Simulation summary

## bare Pt(111) surface, one impact of a neutral 6.8 eV Xe atom, impact at 30° to the surface normal on a slab at 0 K, incoming line at perpendicular distances of 1.38 and 1.12 Å from two uppermost Pt atoms
r2SCAN molecular dynamics results
remark: one trajectory, not a mean
E_kin of the remaining atoms at the final time step (395 fs): 1.35 eV
ΔPE at the last time step (395 fs): 1.35 eV
dissipated energy E_diss from damping that mimics the surrounding solid (end of run, 395 fs): 0.82 eV

## fluorinated monoclinic HfO2(-111) with 18.3 × 10¹⁴ F atoms/cm², one impact of a neutral 35 eV Ar atom, incident along the normal, on a line that passes 1.14 Å from F 1.0 Å above the top and 1.30 Å from Hf 0.5 Å below the top, slab at 0 K
r2SCAN molecular dynamics results
remark: one trajectory, not a mean
E_kin of the remaining atoms at the final time step (275 fs): 9.27 eV
ΔPE at the last time step (275 fs): 13.19 eV
dissipated energy E_diss from damping that mimics the surrounding solid (end of run, 275 fs): 8.23 eV